Within DFT (PBE), CuIr in P4/nmm (superlattice period 2 + 2) is found to have an E_f of 0.06 eV atom⁻¹.
In₃GaTeSeS₂ in P3m1 (superlattice period 1 + 1) was studied in SCAN (remark: doubtful: it includes the strain energy of another functional's geometry), where its E_f equals -0.60 eV atom⁻¹.
FeCoB2 in Amm2 was studied in DFT (PBEsol), where its E_f equals -0.45 eV atom⁻¹.
AlInGa₂Sb₄ in Pm (superlattice period 3 + 3) was studied in DFT (PBEsol), where its E_f equals -0.08 eV atom⁻¹.
Within revPBE, CuNiMnIn in P4/nmm (superlattice period 1 + 1) (remark: doubtful: it includes the strain energy of another functional's geometry) is found to have an E_f of 0.01 eV atom⁻¹.
RbNaLi2Se4 in P-3m1 (2 + 2 superlattice) was studied in PBE+D3(BJ) (remark: doubtful: it includes the strain energy of another functional's geometry), where its E_f equals -0.72 eV atom⁻¹.
Within PBE+D3(BJ), Sb2STeI2 in Pmn21 is found to have an E_f of -0.44 eV atom⁻¹.
Na₂Sb₂S₃Te in Cm was studied in MS2 (remark: doubtful: it includes the strain energy of another functional's geometry), where its E_f equals -0.63 eV atom⁻¹.
Within revPBE, Ru4CuNi in P-3m1 (1 + 1 superlattice) (remark: doubtful: it includes the strain energy of another functional's geometry) is found to have an E_f of 0.20 eV atom⁻¹.
Within DFT (PBE), MoWO₆ in Pmm2 (superlattice period 3 + 3) is found to have an E_f of -2.04 eV atom⁻¹.
Y₂TlInO₂Se₂ in Pmm2 (superlattice period 1 + 1) was studied in DFT (PBEsol) (remark: doubtful: it includes the strain energy of another functional's geometry), where its E_f equals -1.56 eV atom⁻¹.
Within SevenNet-0+D3(BJ) (machine-learned potential), MgCdHg₂Te₄ in Pm (superlattice period 1 + 1) is found to have an E_f of -0.34 eV atom⁻¹.
Within DFT (LDA), Zn₂GeSe₄ in I4̄2m is found to have an E_f of -0.46 eV atom⁻¹.
Within DFT (PBEsol), Sn₂GeSiO₈ in I4̄ is found to have an E_f of -1.92 eV atom⁻¹.
Within r2SCAN+D3(BJ), a freestanding sheet of InSe (indium monoselenide) (remark: doubtful: it includes the strain energy of another functional's geometry) is found to have an E_f of -0.61 eV atom⁻¹.
ScInGaN₃ in Cm was studied in PET-OMat-S (machine-learned potential), where its E_f equals -0.70 eV atom⁻¹.
Within rev-vdW-DF2, WTeSe in P6₃mc is found to have an E_f of -0.26 eV atom⁻¹.
Within r2SCAN+rVV10, HfSn₃S₈ in Cm (remark: doubtful: it includes the strain energy of another functional's geometry) is found to have an E_f of -0.89 eV atom⁻¹.
A sheet of ZnAl2S4 was studied in vdW-DF-cx (remark: doubtful: it includes the strain energy of another functional's geometry), where its E_f equals -1.00 eV atom⁻¹.
Within PBE+D3(BJ), a freestanding sheet of BiInSeTe₂ is found to have an E_f of -0.22 eV atom⁻¹.
Within SevenNet-0 (machine-learned potential), Na₂TaNbO₆ in R3 is found to have an E_f of -2.57 eV atom⁻¹.
Within DFT (PBEsol), BaCaZrNbO₆ in Cm (superlattice period 1 + 1) is found to have an E_f of -3.12 eV atom⁻¹.
Within DFT (PBE), ScVSi₂ in Pmn2₁ is found to have an E_f of -0.60 eV atom⁻¹.
Within DFT (PBEsol), Ti4CoNiCu2 in P4mm (1 + 1 superlattice) (remark: doubtful: it includes the strain energy of another functional's geometry) is found to have an E_f of -0.16 eV atom⁻¹.